Al<sub>4</sub>BiPSb<sub>2</sub> in P-4m2 by HSE → bulk modulus K 60 GPa
S<sub>4</sub>VY in I4<sub>1</sub>/amd by GGA-PBEsol → bulk modulus K 61 GPa
Pd<sub>2</sub>YZn in P4/mmm by HSE → bulk modulus K 107 GPa
AuV in P4/mmm by GGA-PBEsol → bulk modulus K 202 GPa
AuCa<sub>2</sub>Pd in Amm2 by PET-OMAD-S (machine-learned potential) → bulk modulus K 52 GPa
Ba<sub>4</sub>O<sub>8</sub>SnZr in Cmmm by PET-OMat-S (machine-learned potential) → bulk modulus K 100 GPa
BiLi<sub>2</sub>Rb<sub>4</sub>Sb in Amm2 by SevenNet-0+D3(BJ) (machine-learned potential) → bulk modulus K 13 GPa
AsFe<sub>2</sub>PTe<sub>2</sub> in P-1 by MACE-MPA-0 (machine-learned potential) → bulk modulus K 68 GPa